Computed values

PBEsol run on HfPdCoSi2 in I-4m2 finished: second-order elastic constant C33 = 327.7 GPa, second-order elastic constant C44 = 86.78 GPa, Drude ħω_p (rms average over x, y and z) = 4.521 eV, ab-plane unscreened plasma frequency = 3.390 eV, c-axis unscreened plasma energy = 6.192 eV, ρ_0λ averaged over transport directions = 12.68 10⁻¹⁶ Ω m²
r2SCAN run on W₄TiN₅ in P6̄m2 finished: DOS near E_F (about ±0.2 eV) = 0.381 states/eV per atom
HSE06 run on AgCuIn₂Se₄ in I4̄, P = 4 GPa (remark: without LO-TO splitting) finished: top zone-centre optical mode = 234 cm⁻¹
HSE06 run on Na₂YScSe₄ in P2/m (remark: doubtful) finished: electron effective mass = 0.58 m0
r2SCAN+rVV10 run on Ba₂ZrTiS₆ in Fm3̄m finished: volume = 23.6 Å^3/atom
PBEsol run on Zr₂HfN₃ in Immm finished: wavenumber of the lowest-lying optical phonon at the Brillouin zone centre (negative if imaginary) = 140.3 cm⁻¹, electron-phonon coupling constant λ = 0.669, electron mean free path at room temperature = 6.152 nm
PBEsol run on Na₂HfSeO₆ in R3̄, lattice fixed to that of Na₂HfTeO₆ (remark: without LO-TO splitting) finished: top zone-centre optical mode = 755 cm⁻¹
PET-OMat-S (machine-learned potential) run on In₄AsPSb₂ in Cm, [010], [100] shear strain component = +2.4% finished: energy relative to the unstrained structure = 1.084 meV/atom, tangential stress = 0.436 GPa